DFT results

Compound	Symmetry	Case	Functional	Remark	Electron effective mass [m0]
Cu₂GeS₂Te	Imm2	-	r²SCAN+rVV10	-	0.25
HfZr₂SnO₈	P4̄2m	-	TM	-	1.08
Sb₂OSSe	C2/m	-	r²SCAN+D3(BJ)-ATM	-	0.31
CdN₆	C2	-	PBEsol	-	0.81
ordered Hf₀.₈Zr₀.₂Se₂	C2/m	-	TM	doubtful	0.48
VGe₃O₈	Immm	-	PBEsol	doubtful	3.73
CdMn₂Br₆	P3̄1m	two-dimensional structure, number of layers: 2	HISS	-	0.41
MgTl₂SiSe₄	I4̄2m	-	HSEsol	-	0.29
YAl₂InN₄	C2/m	-	PBEsol	-	0.49
Hf₃Pt₂Se₁₀	C2/m	two-dimensional structure, layer count 1	GAM	-	0.59
WTe₂	P6̄m2	-	r²SCAN+rVV10	doubtful	0.45
Ag₄TiSiTe₆	Cm	-	r2SCAN	doubtful: the gap is so narrow that the bands may be inverted	0.91
Sc₃BiS₆	P2₁/m	-	r2SCAN	-	1.20
K₂CdGeS₄	I4̄2m	-	HSE06	-	0.30
ScInS₃	P2₁/m	-	HSE06+D3	-	0.84
γ-PdCl₂	-	two-dimensional structure, layer count 1	r²SCAN+rVV10	-	0.88
ZnInPS	R3m	-	PBEsol	-	0.11
MnPtS₂O₈	C2/m	-	HSE06	doubtful	3.28
K₂Li₃AgV₂O₈	P4̄	-	optB88-vdW	-	1.65
Zn₃V₂O₈	R3̄m	-	PBEsol	-	3.76
PbMn₂Br₆	C2/m	-	HISS	-	0.76
Sr₂Ag₂TeSBr₂	Imma	-	BEEF-vdW	-	0.23
ordered GeS₀.₂₅Se₀.₇₅	P2₁/m	two-dimensional structure, layer count 1	LDA	doubtful	0.21
K₃NbO₂S₂	Fmm2	-	MS-PBEl	-	1.47
Zr₃S₂Se₄	R3	-	r2SCAN	-	0.58
ScGaAl₂N₄	Pm	-	optB88-vdW	-	0.29
Ca₃GeN₃	R3̄	-	LDA	-	0.95
AlIn2GaPAs3	Cm	-	r2SCAN	-	0.08
CsRbAu2SSe	Pm	-	PBEsol	doubtful: it relaxed to a cell whose proportions differ from the given one's by over 8%	0.25
ZrTiSnS₆	R3	-	rVV10	doubtful: the gap is so narrow that the bands may be inverted	0.82
SbH₄I	P4/nmm	-	vdW-DF3-opt2	-	0.56
Sr₂TeSeV₄O₁₆	C2/m	-	SCAN+rVV10	-	1.15